Computed values

Compound	Space group	Case	Functional	Result
lanthanum dihydride (LaH$_{2}$)	Fm$\bar{3}$m	lattice fixed to that of LuH$_{2}$	optB88-vdW	density of states within about 0.2 eV of the Fermi level 0.216 states/eV per atom; mean Fermi velocity 7.150 10⁵ m/s; elastic constant C11 178.9 GPa; elastic constant C12 209.0 GPa; elastic constant C44 11.78 GPa
nickel antimonide Ni$_{3}$Sb	R$\bar{3}$m	lattice fixed to that of Ni$_{3}$Ru	DFT (PBE)	density of states within about 0.2 eV of the Fermi level 1.298 states/eV per atom; mean Fermi velocity 2.379 10⁵ m/s; spin polarisation near the Fermi level -51.69 %; largest spin moment on one atom 0.523 μB